Simulation summary

1. α-quartz-type gallium orthoarsenate: AMSET (on r2SCAN's bands) mobility of electrons in the photodiode 49.7 cm²/(V s), mobility of holes in the photodiode 1.2 cm²/(V s)
2. Cd2BeTe3 [Cc], (101) surface: r2SCAN+rVV10 surface energy 0.41 J/m²
3. LaPtCuSn2 [No. 11]: r²SCAN formation energy -0.77 eV per atom
4. GaAlSb2 [R3m]: strained cells' stresses (r2SCAN+rVV10) longitudinal modulus, as AMSET was given it 101 GPa
5. (001) Mn2Fe3Al3 surface [No. 71]: r²SCAN surface energy 1.90 J/m²
6. Ga5P3Te3 [No. 8]: r²SCAN calculated band gap 0.91 eV
7. Ti4AlC3 [P63/mmc]: G0W0@r2SCAN lifetime of electrons at 2 eV by G0W0 8.7 fs, inelastic mean free path of electrons at 2 eV by G0W0 2.3 nm, inelastic mean free path of electrons at 5 eV by G0W0 0.5 nm, lifetime of holes at 2 eV by G0W0 11.4 fs, inelastic mean free path of holes at 2 eV by G0W0 3.8 nm
8. Pt2RhGe [No. 69]: r²SCAN density 15.89 g/cm³, energy above competing phases 37 meV/atom, cohesive energy 5.50 eV/atom, states at Fermi level 0.85 per eV per atom
9. calcium gallate [No. 14]: HSE06 calculated least direct gap 4.87 eV, density 4.32 g/cm³, energy above competing phases 3 meV/atom
10. (110) Cd2ZnTe2S surface [No. 36]: r2SCAN+rVV10 surface energy 0.40 J/m²
11. potassium tetraselenoantimonate [No. 161]: r2SCAN's bands fitted to HSE06's (with spin-orbit coupling) band gap of the bands used, in HSE06 with spin-orbit coupling 2.33 eV
12. MgZrN2 [No. 156]: HSE06 calculated band gap 3.33 eV
13. Ag2In2TeSe3 [C2]: r2SCAN+rVV10 magnetic moment 0.00 μB per atom
14. Ag2GaBS4 [No. 82]: HSE06 calculated least direct gap 2.93 eV, density 4.67 g/cm³, energy above competing phases 30 meV/atom
15. (110) Li2MgCl4 surface [No. 74]: r²SCAN surface energy 0.26 J/m²
16. Gd3CuO6 [No. 2]: r2SCAN+U, with HSE06's ε∞ highest vibration at Γ, with the longitudinal shift 673 cm⁻¹, static birefringence 1.37